LAK on r2SCAN geometries predicts that a Ga atom (bonded to 4 O at 1.83 to 1.90 Å) in low-density a-InGaZnO$_4$ (ρ = 5.24 g/cm³) (defect-free, quenched sample 1) (remark: such values missed their lab check; a learned potential made the glass) has a quadrupole coupling C_Q of ⁷¹Ga of 14.1 MHz.